Calculated properties

compound; space group; system; method; displacement of Mg from the lattice site [Å]
monoclinic HfO2; P21/c, #14; Mg on the Hf site, +1 charge state with 1 unpaired e⁻; r2SCAN meta-GGA; 0.42